La2MnZrS6 (P21/c), neutral Zr vacancy, Zr-rich | r²SCAN (remark: ends as Mn on Zr's site, 4.8 Å from a vacancy of Mn) | formation energy: 6.5 eV
L10 CoPt, neutral vacant Pt site (VPt), Pt-rich | r²SCAN (remark: ends as Co on Pt's site, 4.6 Å from a vacancy of Co) | formation energy: 1.8 eV
Y2C electride (R-3m), neutral Y vacancy, Y-rich | r²SCAN+rVV10 | formation energy: 3.6 eV
monoclinic ZrCr₅P₃ (P2₁/m), neutral vacant Zr site (VZr), Zr-rich | r²SCAN (remark: ends as Cr on Zr's site beside a vacancy of Cr) | formation energy: 3.3 eV
orthorhombic Cu₂Sc₂O₅ (Pna2₁), neutral vacant Sc site (VSc), site 4a at 0.21 0.28 0.39, Sc-rich | r²SCAN (remark: ends as Cu on Sc's site, 4.5 Å from a vacancy of Cu) | formation energy: 10.6 eV
monoclinic Cu₂ZnIn₂S₅ (Cm), neutral vacant Zn site (VZn), Zn-rich | r²SCAN (remark: ends as Cu on Zn's site beside a vacancy of Cu) | formation energy: 1.4 eV
rhombohedral CuZnTi(PO₄)₃ (R3c), neutral vacant Ti site (VTi), Ti-rich | r²SCAN (remark: ends as Zn on Ti's site, 4.9 Å from a vacancy of Zn) | formation energy: 15.5 eV
tetragonal HoTiGe (P4/nmm), neutral vacant Ho site (VHo), Ho-rich | r²SCAN (remark: ends as Ti on Ho's site beside a vacancy of Ti) | formation energy: 3.4 eV
c-Zr₃N₄ (I-43d), neutral vacant Zr site (VZr), Zr-rich | r²SCAN | formation energy: 8.5 eV
monoclinic Ag₃BiSe₄ (C2/m), neutral vacant Bi site (VBi), Bi-rich | r²SCAN (remark: ends as Ag on Bi's site beside a vacancy of Ag) | formation energy: 1.8 eV